Ag2 Be1 S4 Sn1 [I-42m, tetragonal] by PET-OMat-S (machine-learned potential) -> ΔH_f -0.42 eV per atom
Ag2CdGeSe2Te2 [C2] by BLYP -> ΔH_f -0.30 eV per atom